Simulation summary

When the H(i)–H(i) center in sinoite (Si2N2O) (charge 0, Cs symmetry) is calculated with PBEsol at r2SCAN's lattice, the bond length H-H (at the defect) is 0.756 Å. We ran r2SCAN-D4//ωB97X-D3(BJ) on the gas-phase dissociative ionization e⁻ + GeH3(NEt2) → GeH3 + NEt2⁺ (rearranged) + 2 e⁻ (remark: not checked against measurements) and found that its thermochemical threshold energy at 0 K is 7.91 eV. When Ni(Al) in corundum (Al2O3) (charge +1, atom: O with 3 Al at 1.88 to 2.00 Å and 1 Ni at 1.90 Å, 1.9 Å from the defect) is calculated with r²SCAN, the Bader charge of O (ground state) is -1.40 e and the change in the Bader charge of O (from the perfect crystal) is 0.28 e. We ran CCSD(T)//ωB97X-D3(BJ) on the dissociation of an isolated MoSF3 molecule into MoF3 and S⁻ upon capture of a free electron (remark: not checked against measurements; some of this molecule's thresholds have a large triples correction) and found that its thermochemical threshold energy at 0 K is 1.84 eV. When interstitial oxygen in a monoclinic HfO2(001) stack between TaN(001) electrodes (2.0 Å from the electrode's outer plane at interface 2, 7.5×10¹³ per cm²) is calculated with LAK (remark: one site in one model; not checked against measurements), the formation energy at the electrode's Fermi level (against O2 molecules) is -5.82 eV. When interstitial H (charge 0; as H on metal; nearest metals Zn at 1.7 Å, Ga at 2.1 Å, Zn at 2.8 Å, Ga at 3.2 Å and In at 3.4 Å) in InGaZnO4 (amorphous, quench rate = 3 K/ps) is calculated with HSE06 on r2SCAN geometries (remark: not checked against measurements; a learned potential made the glass; this form is never the stable one in HSE06), the standard deviation of the whole ESR pattern from In, Ga and H hyperfine splittings is 17.9 mT, the standard deviation of the whole ESR pattern from In, Ga and H hyperfine splittings (without the nucleus that adds most) is 4.8 mT and the participation ratio of the spin (as a share of a cell of about 170 atoms) is 0.033. When the reaction N-H* + MoCp2H2 → N-MoH2(C5H5)* + CpH (MoCp2H2 = bis(cyclopentadienyl)dihydridomolybdenum) on a-Si3N4 with an areal density of 4.3 per nm² for NH2 and 4.3 per nm² for NH (1.16 nm² cell, gas at 10 Pa) is calculated with transition-state theory on r2SCAN+rVV10 (remark: not checked against measurements; its edge-sharing tetrahedra may be unusually reactive; one patch of a glass that a learned potential made; the slab has a lower form), the Arrhenius activation energy of desorption of the gaseous product (250 °C) is 1.08 eV, the log10 of the prefactor of desorption of the gaseous product in s⁻¹ (250 °C) is 18.8 and the log10 of the rate constant of desorption of the gaseous product in s⁻¹ (250 °C) is 8.4. We ran RPBE//rev-vdW-DF2 on the reaction CH2NH2* → CH2NH* + H* on Al-terminated γ-TiAl(110) (remark: not checked against measurements) and found that its reaction energy (each species adsorbed separately) is 0.11 eV. We ran a collision-limit estimate on r2SCAN-D4//PBE0-D3(BJ) with Lindemann falloff on the gas-phase reaction BH2OH → BHOH + H (remark: not checked against measurements) and found that its log10 of an upper bound on the rate constant in s⁻¹ (300 °C, in 100 Pa of N2) is -24.0. When MgZn2-type ScOs2 is calculated with r2SCAN with spin–orbit coupling + Boltzmann transport (remark: the same calculation in r2SCAN missed its lab check; the mean free path is too short for Boltzmann transport to be reliable), the phonon-limited resistivity at 373 K (along a) is 195 μΩ cm, the phonon-limited resistivity at 373 K (along c) is 71.0 μΩ cm and the phonon-limited resistivity at 373 K (averaged over directions) is 123 μΩ cm. We ran r2SCAN+rVV10 on CH4 on clean α-MoO3(010) (coverage 0.77 per nm², intact) and found that its shortest nonbonded distance from adsorbate H to surface Mo is 3.56 Å and its largest change in C-H bond length on adsorption is 0.002 Å. We ran HSE06 on near-interface Al_Ga plus H in an a-Al2O3/a-InGa3Zn2O8 stack (2.1 Å into the amorphous InGa3Zn2O8 from interface 1) (remark: one site in one model; not checked against measurements) and found that its binding energy (positive if bound) relative to interstitial H 5.5 Å into the amorphous InGa3Zn2O8 (Fermi level at the VBM of amorphous InGa3Zn2O8) is -0.07 eV, its binding energy (positive if bound) relative to interstitial H 5.5 Å into the amorphous InGa3Zn2O8 (Fermi level at mid-gap of amorphous InGa3Zn2O8) is -0.07 eV and its binding energy (positive if bound) relative to interstitial H 5.5 Å into the amorphous InGa3Zn2O8 (Fermi level at the CBM of amorphous InGa3Zn2O8) is -0.07 eV. When Ti(Rh) in Rh is calculated with r²SCAN (remark: the same calculation in PBEsol missed its lab check), the isotropic principal value of the elastic dipole (positive if it expands the crystal) is 2.0 eV. When an O atom (bonded to 2 In and 2 Zn; to 1 In and 3 Zn without the defect; 3.40 Å from the defect) at interstitial H (charge -1; as H on metal; nearest metals Zn at 1.6 Å, Zn at 1.9 Å, Zn at 2.1 Å, Zn at 2.3 Å and Zn at 3.0 Å) in amorphous In-Ga-Zn oxide (In:Ga:Zn = 2:1:3) is calculated with r²SCAN (remark: such values missed their lab check; a learned potential made the glass; usually not the lowest form at this charge), the quadrupole coupling C_Q of ¹⁷O is 1.91 MHz and the field-gradient asymmetry η is 0.62. When a vacancy of O in beta-Ga2O3 (C2/m) (on the O site with 3 Ga neighbours at a mean 1.91 Å, net spin 0 μB at charge +2 and 1 μB at charge +1, in a metastable form at charge +2) is calculated with HISS (remark: one charge is never the lowest (negative U); one vibration describes it poorly; the host also self-traps holes; such values missed their lab check), the emission width at 0 K (hole capture at charge +1) is 0.52 eV. When the reaction Ti(N(CH3)2)2(NH2)* → Ti(HN(CH3)2)(N(CH3)2)(NH)* on N/Ti-terminated TiN(100) is calculated with RPBE//rev-vdW-DF2, the activation barrier from the adsorbed reactant is 1.12 eV. We ran r2SCAN with spin–orbit coupling on orthorhombic Pd3Bi (Pmma, #51) (r2SCAN structure, axes c < b < a) and found that its ballistic conductance per area (across the (111) plane) is 0.384 ×10¹⁵ S/m². We ran transition-state theory on optB88-vdW//r2SCAN+rVV10 on the reaction O-H* + Hf(NMe2)4 → O-Hf(NMe2)3* + HNMe2 (Hf(NMe2)4 = tetrakis(dimethylamido)hafnium) at a full inhibitor layer of pyridine (bound by pyridine + H* → C5H6N*; 1.4 per nm²), less one molecule per cell, on amorphous TiO2 film surface with an areal OH density of 4.1/nm² (1.46 nm² cell, gas at 10 Pa) (remark: not checked against measurements; one patch of a glass that a learned potential made; with estimated vibrations) and found that its Arrhenius activation energy of desorption of the gaseous product (250 °C) is 1.31 eV and its log10 of the rate constant of desorption of the gaseous product in s⁻¹ (250 °C) is 5.4. We ran ωB97M-V//ωB97X-D3(BJ) on gaseous ZnCpEt (name: (cyclopentadienyl)(ethyl)zinc) (remark: the ion is at best metastable) and found that its Zn 4s share of the extra electron's orbital in the rearranged anion is 41 %, its C 2p share of the extra electron's orbital in the rearranged anion is 21 %, its C 2s share of the extra electron's orbital in the rearranged anion is 6 %, its share of the extra electron's orbital in the rearranged anion that lies outside the free atoms' occupied shells is 31 % and its root-mean-square radius of the extra electron's orbital in the rearranged anion is 2.5 Å. When the initial uptake of dicarbonyl(methylcyclopentadienyl)(nitrosyl)molybdenum with no inhibitor on adsorbate-free TiN(100) paired with non-crystalline SiO2 bearing 4.1 OH per square nanometre (precursor at 10 Pa) is calculated with transition-state theory on rev-vdW-DF2//r2SCAN+rVV10 (no better than guessing on published processes) (remark: this method missed its lab check on sticking probabilities; first steps on ideal surfaces, not a film's selectivity; one patch of a glass that a learned potential made; the slab has a lower form; this approach missed its lab check on selectivity; uptake on TiN(100) may be too high), the log10 of the uptake rate on TiN(100) over that on SiO2 (150 °C) is 15.3, the log10 of the uptake rate on TiN(100) over that on SiO2 (250 °C) is 13.4 and the log10 of the uptake rate on TiN(100) over that on SiO2 (350 °C) is 12.0. We ran CCSD(T)//ωB97X-D3(BJ) on the gas-phase dissociative ionization e⁻ + SiMe2F2 → SiMeF2 + CH3⁺ + 2 e⁻ (remark: not checked against measurements) and found that its thermochemical threshold energy at 0 K is 13.99 eV. When the fragmentation pathway [VCl3I]⁺ → VCl2I + [Cl]⁺ (gas phase) is calculated with ωB97M-V//ωB97X-D3(BJ) (remark: not checked against measurements; unsure, as CCSD(T) disagrees), the dissociation energy at 0 K is 6.61 eV. When the gas-phase dissociative ionization e⁻ + Rh(chd) → Rh + chd⁺ + 2 e⁻ (chd: 1,3-cyclohexadiene) is calculated with ωB97M-V//ωB97X-D3(BJ) (remark: not checked against measurements; unsure, as CCSD(T) disagrees; a ground state's spin is unsure; an atom's spin-orbit lowering may be too small), the thermochemical threshold energy at 0 K is 9.92 eV. When the reaction Ru(tmm)(CO)3 → Ru(tmm)(CO)2* + CO (Ru(tmm)(CO)3 = tricarbonyl(trimethylenemethane)ruthenium) at a full inhibitor layer of butyl(dimethylamino)dimethylsilane (bound by SiMe2(nBu)(NMe2) + H* → SiC6H15* + C2H7N; 0.7 per nm²) on methylated a-SiO2 representing SiOCH, with surface densities of 2.8 nm⁻² for Si-CH3 and 1.4 nm⁻² for OH (1.45 nm² cell) is calculated with optB88-vdW//r2SCAN+rVV10 (remark: not checked against measurements; from a constrained structure, not a true saddle; one patch of a glass that a learned potential made; the slab may have a lower form), the transition-state energy (relative to the separated reactants) is 1.05 eV, the activation barrier (from the adsorbed state) is 1.88 eV and the shift of the transition-state energy by the inhibitor (inhibited less uninhibited surface, each at its best site) is 0.11 eV. We ran RPBE//rev-vdW-DF2 on the reaction CHOH* → CH* + OH* on Si-terminated Mo3Si(110) (remark: not checked against measurements) and found that its reaction energy (each species adsorbed separately) is -1.09 eV. When solid B3N3H6 (SMILES B1NBNBN1) (molecular crystal, space group P43212, 4 formula units per primitive cell) is calculated with rev-vdW-DF2 (remark: this method missed its lab check on differences between like compounds; this functional's sublimation energies depend on the pseudopotentials), the static sublimation energy (no vibrations) is 54.3 kJ/mol, the sublimation enthalpy at 298 K is 49.7 kJ/mol, the energy to separate the crystal into unrelaxed molecules is 54.7 kJ/mol and the energy change of a free molecule on relaxing from its shape in the crystal is -0.4 kJ/mol. When an O atom (in O3Ru; bonded to Ru, and to Ir of the surface; one of 2 alike) of reacted RuO4 (split into O3Ru (on Ir) and O (on Ir)) on bare Ir(111) (coverage 0.98 per nm²) is calculated with RPBE ΔSCF on r2SCAN+rVV10 geometries (remark: its lab check passed, but had no case like this; other products may be lower), the core-level O 1s binding energy (from the Fermi level, calibrated to one measured line) is 529.79 eV. We ran LDA + Kubo-Greenwood on PBEsol geometries on a random distribution of Cu on the Al sublattice of tetragonal CuAl2 (I4/mcm, #140) (6.2 per 100 lattice sites, or 9% of the Al sites, atoms at rest, averaged over directions) (remark: not checked against measurements) and found that its residual resistivity is 10.3 μΩ cm and its residual resistivity per defect concentration is 1.7 μΩ cm per % of sites. When wurtzite GaN with 12.5% Mg on the cation sublattice compensated by V_N on 4.17% of N sites (stress-free, one quasi-random Ga42Mg6N46 cell) is calculated with HSE06 (remark: not checked against measurements), the lattice constant a is 3.219 Å and the lattice constant c is 5.209 Å. We ran r²SCAN on a Ga atom (neighbours O at 1.81, 1.82 and 1.84 Å; H at 1.69 Å; nearest metal Ga at 2.99 Å; 1.69 Å from the defect) at an O vacancy holding one H (charge +1; as H on metal; the missing O was bonded to 3 Ga; nearest metals Ga at 1.7 Å, Ga at 1.9 Å, Ga at 2.0 Å, Zn at 3.5 Å and Zn at 3.5 Å) in amorphous In-Ga-Zn-O (In:Ga:Zn = 1:3:2) (remark: not checked against measurements; a learned potential made the glass; without the cell's charged background, about 0.2 eV higher per unit of positive charge; with the core hole its sign may differ) and found that its initial-state Ga 1s binding-energy shift (relative to its element's mean in the defect-free film) is 0.37 eV and its initial-state Ga 1s binding-energy shift (relative to the same atom without the defect) is 0.42 eV. We ran RPBE on a-Al2O3/a-InGaZnO4 interface with a nearby oxygen vacancy (2.4 Å into the amorphous InGaZnO4 from interface 1, total charge 0, reaction: the O vacancy + H2 → 2 H on its cations) (remark: one path at one site in one model; the H2 is bound to the site; may include a change elsewhere in the stack; the start is hardly a minimum; the reactants have a lower arrangement; not checked against measurements) and found that its energy of the initial state relative to the neutral site alone and H2 in the gas is 1.57 eV. We ran r2SCAN+rVV10 on the reaction Ga(C2H5)3(g) → Ga(C2H5)2* + C2H5* (dissociative adsorption) at the two atoms of one dimer (bare As and bare As) on clean (001) surface of GaAs in the c(4×4)β structure (the dimer is the middle one of its block, 1.28 nm² cell) and found that its zero-point correction to the activation barrier (from the adsorbed state) is 0.01 eV, its zero-point correction to the transition-state energy (relative to the separated reactants) is 0.02 eV, its zero-point correction to the adsorption energy before reaction is 0.01 eV and its zero-point correction to the reaction energy (from the separated reactants to the product) is 0.05 eV.